| formula | space group | functional | remark | refractive index at 193 nm | extinction coefficient at 193 nm |
|---|---|---|---|---|---|
| Lu4Te3S2O2 | C2 | DFT (PBEsol) | - | 1.960 | 1.986 |
| ZrCuIn | F-43m | r2SCAN meta-GGA | doubtful: two programs disagree under PBEsol | 1.369 | 2.446 |